First-principles data

* intermetallic V4Mo2Ru3 (space group P-3m1, no. 164): r²SCAN V 3d projected DOS at the Fermi level (states/eV per V atom) 0.76, Mo 4d projected DOS at the Fermi level (states/eV per Mo atom) 1.00, Ru 4d projected DOS at the Fermi level (states/eV per Ru atom) 1.05
* intermetallic Fe6Rh5Pt (space group P2/m, no. 10): r²SCAN Fe 3d projected DOS at the Fermi level (states/eV per Fe atom) 0.99, Rh 4d projected DOS at the Fermi level (states/eV per Rh atom) 0.29, Pt 5d projected DOS at the Fermi level (states/eV per Pt atom) 0.30
* Rb3Hg4F12 (space group Im-3): r²SCAN Hg 5d projected DOS at the Fermi level (states/eV per Hg atom) 0.48, F 2p projected DOS at the Fermi level (states/eV per F atom) 0.27
* Y3Sc3RuBi2 (space group P-62m): r2SCAN+rVV10 Y 4d projected DOS at the Fermi level (states/eV per Y atom) 0.96, Sc 3d projected DOS at the Fermi level (states/eV per Sc atom) 0.85, Ru 4d projected DOS at the Fermi level (states/eV per Ru atom) 0.66, Bi 6s projected DOS at the Fermi level (states/eV per Bi atom) 0.007, Bi 6p projected DOS at the Fermi level (states/eV per Bi atom) 0.10
* CaIn5 (space group Cmmm): r²SCAN Ca 3d projected DOS at the Fermi level (states/eV per Ca atom) 0.34, In 5s projected DOS at the Fermi level (states/eV per In atom) 0.090, In 5p projected DOS at the Fermi level (states/eV per In atom) 0.31
* BaCu3P3 (space group Pm-3n): r²SCAN Ba 5d projected DOS at the Fermi level (states/eV per Ba atom) 0.14, Cu 3d projected DOS at the Fermi level (states/eV per Cu atom) 0.24, P 3p projected DOS at the Fermi level (states/eV per P atom) 0.67
* Sr2Cu5Ga4 (space group Fmmm): r²SCAN Sr 4d projected DOS at the Fermi level (states/eV per Sr atom) 0.49, Cu 3d projected DOS at the Fermi level (states/eV per Cu atom) 0.089, Ga 4s projected DOS at the Fermi level (states/eV per Ga atom) 0.047, Ga 4p projected DOS at the Fermi level (states/eV per Ga atom) 0.49
* intermetallic TiZn2In (space group P4/mmm, no. 123): r²SCAN Ti 3d projected DOS at the Fermi level (states/eV per Ti atom) 1.26, Zn 3d projected DOS at the Fermi level (states/eV per Zn atom) 0.010, In 5s projected DOS at the Fermi level (states/eV per In atom) 0.006, In 5p projected DOS at the Fermi level (states/eV per In atom) 0.15
* intermetallic Co2NiIr (space group I-4m2, no. 119): r²SCAN Co 3d projected DOS at the Fermi level (states/eV per Co atom) 0.67, Ni 3d projected DOS at the Fermi level (states/eV per Ni atom) 0.44, Ir 5d projected DOS at the Fermi level (states/eV per Ir atom) 0.57
* CdPd3O4 (space group Pm-3n): r²SCAN Cd 4d projected DOS at the Fermi level (states/eV per Cd atom) 0.00, Pd 4d projected DOS at the Fermi level (states/eV per Pd atom) 0.28, O 2p projected DOS at the Fermi level (states/eV per O atom) 0.051
* intermetallic InAl (space group P2_1/m, no. 11): r²SCAN In 5s projected DOS at the Fermi level (states/eV per In atom) 0.10, In 5p projected DOS at the Fermi level (states/eV per In atom) 0.30, Al 3p projected DOS at the Fermi level (states/eV per Al atom) 0.23
* ScHf4Rh5 (space group P4/mmm): r²SCAN Sc 3d projected DOS at the Fermi level (states/eV per Sc atom) 0.58, Hf 5d projected DOS at the Fermi level (states/eV per Hf atom) 0.74, Rh 4d projected DOS at the Fermi level (states/eV per Rh atom) 0.69
* intermetallic ScHfAg2Sn2 (space group P3m1, no. 156): r²SCAN Sc 3d projected DOS at the Fermi level (states/eV per Sc atom) 0.73, Hf 5d projected DOS at the Fermi level (states/eV per Hf atom) 0.90, Ag 4d projected DOS at the Fermi level (states/eV per Ag atom) 0.056, Sn 5s projected DOS at the Fermi level (states/eV per Sn atom) 0.013, Sn 5p projected DOS at the Fermi level (states/eV per Sn atom) 0.15
* Tl2Mn2TiS6 (thallium manganese titanium sulfide) (space group C2/m, no. 12): r²SCAN Tl 6s projected DOS at the Fermi level (states/eV per Tl atom) 0.048, Tl 6p projected DOS at the Fermi level (states/eV per Tl atom) 0.13, Mn 3d projected DOS at the Fermi level (states/eV per Mn atom) 0.64, Ti 3d projected DOS at the Fermi level (states/eV per Ti atom) 0.54, S 3p projected DOS at the Fermi level (states/eV per S atom) 0.41
* intermetallic Y3RuZn (space group Fmmm, no. 69): r²SCAN Y 4d projected DOS at the Fermi level (states/eV per Y atom) 0.85, Ru 4d projected DOS at the Fermi level (states/eV per Ru atom) 0.42, Zn 3d projected DOS at the Fermi level (states/eV per Zn atom) 0.012
* CaPd3Ge2 (calcium palladium germanide) (space group C2/m, no. 12): r²SCAN Ca 3d projected DOS at the Fermi level (states/eV per Ca atom) 0.30, Pd 4d projected DOS at the Fermi level (states/eV per Pd atom) 0.28, Ge 4s projected DOS at the Fermi level (states/eV per Ge atom) 0.046, Ge 4p projected DOS at the Fermi level (states/eV per Ge atom) 0.53
* C18H8N4Se2Te2 (space group P-1, no. 2): r2SCAN+rVV10 C 2p projected DOS at the Fermi level (states/eV per C atom) 0.052, H 1s projected DOS at the Fermi level (states/eV per H atom) 0.00, N 2p projected DOS at the Fermi level (states/eV per N atom) 0.084, Te 5s projected DOS at the Fermi level (states/eV per Te atom) 0.002, Te 5p projected DOS at the Fermi level (states/eV per Te atom) 0.12, Se 4p projected DOS at the Fermi level (states/eV per Se atom) 0.088
* TbPt2Si2 (terbium platinum silicide) (space group I4/mmm, no. 139): r²SCAN Tb 5d projected DOS at the Fermi level (states/eV per Tb atom) 0.63, Pt 5d projected DOS at the Fermi level (states/eV per Pt atom) 0.50, Si 3p projected DOS at the Fermi level (states/eV per Si atom) 0.33
* intermetallic Y2CuZn3Al4 (space group P-4m2, no. 115): r²SCAN Y 4d projected DOS at the Fermi level (states/eV per Y atom) 0.69, Cu 3d projected DOS at the Fermi level (states/eV per Cu atom) 0.094, Zn 3d projected DOS at the Fermi level (states/eV per Zn atom) 0.013, Al 3p projected DOS at the Fermi level (states/eV per Al atom) 0.27
* In7Bi (space group Fm-3m): r²SCAN In 5s projected DOS at the Fermi level (states/eV per In atom) 0.14, In 5p projected DOS at the Fermi level (states/eV per In atom) 0.27, Bi 6s projected DOS at the Fermi level (states/eV per Bi atom) 0.036, Bi 6p projected DOS at the Fermi level (states/eV per Bi atom) 0.49
* CuAg4Ga2 (space group Cmmm): r²SCAN Cu 3d projected DOS at the Fermi level (states/eV per Cu atom) 0.074, Ag 4d projected DOS at the Fermi level (states/eV per Ag atom) 0.055, Ga 4s projected DOS at the Fermi level (states/eV per Ga atom) 0.085, Ga 4p projected DOS at the Fermi level (states/eV per Ga atom) 0.44
* intermetallic Ag3Ga8 (space group Pm-3m, no. 221): r²SCAN Ag 4d projected DOS at the Fermi level (states/eV per Ag atom) 0.064, Ga 4s projected DOS at the Fermi level (states/eV per Ga atom) 0.069, Ga 4p projected DOS at the Fermi level (states/eV per Ga atom) 0.32
* Nb5SnGe2 (niobium tin germanide) (space group I4/mcm, no. 140): r²SCAN Nb 4d projected DOS at the Fermi level (states/eV per Nb atom) 0.68, Sn 5s projected DOS at the Fermi level (states/eV per Sn atom) 0.006, Sn 5p projected DOS at the Fermi level (states/eV per Sn atom) 0.062, Ge 4s projected DOS at the Fermi level (states/eV per Ge atom) 0.004, Ge 4p projected DOS at the Fermi level (states/eV per Ge atom) 0.089
* intermetallic InGa3Sn (space group P-1, no. 2): r²SCAN In 5s projected DOS at the Fermi level (states/eV per In atom) 0.097, In 5p projected DOS at the Fermi level (states/eV per In atom) 0.32, Ga 4s projected DOS at the Fermi level (states/eV per Ga atom) 0.084, Ga 4p projected DOS at the Fermi level (states/eV per Ga atom) 0.29, Sn 5s projected DOS at the Fermi level (states/eV per Sn atom) 0.072, Sn 5p projected DOS at the Fermi level (states/eV per Sn atom) 0.40